Computed values

Calculations on adsorbed CO on Si-terminated NiSi2(111) with detailed balance with unit sticking on r²SCAN+rVV10//rev-vdW-DF2 (remark: the same calculation in rev-vdW-DF2 missed its lab check on binding energies) yield a log10 k_des (s⁻¹) at 200 °C of 12.6, a log10 k_des (s⁻¹) at 300 °C of 13.0 and a log10 k_des (s⁻¹) at 400 °C of 13.3.